Computed values

When a niobium substitutional on tantalum (Nb_{Ta}) in TaTiCN [R3m] (1/7 substitution) is calculated with r2SCAN meta-GGA, the DOS near EF (about ±0.4 eV) is 0.317 states/eV per atom.